DFT results

In4P2AsSb (space group P3m1, #156) / PET-OMat-S+D3(BJ) (machine-learned potential) / formation energy: -0.10 eV/atom
Ca4Fe4P4C3N (space group I4mm, #107) / r2SCAN+rVV10 / formation energy: -0.50 eV/atom
ordered Sn0.625Ge0.375P (space group Cm, #8) / rev-vdW-DF2 / formation energy: 0.06 eV/atom
Lu4Te3O4 (space group C2/m, #12) / MACE-MPA-0 (machine-learned potential) / formation energy: -2.69 eV/atom
Mg8SiGe3O16 (space group Pm) / SevenNet-0 (machine-learned potential) / formation energy: -2.48 eV/atom
Co5Pt2Ni (space group R3m) / PBEsol / formation energy: 0.08 eV/atom
W2O3IBr3 (space group Cm, #8) / rev-vdW-DF2 / formation energy: -1.44 eV/atom
MgHf2Ni2 (space group P4/mbm, #127) / MACE-MPA-0 (machine-learned potential) / formation energy: -0.41 eV/atom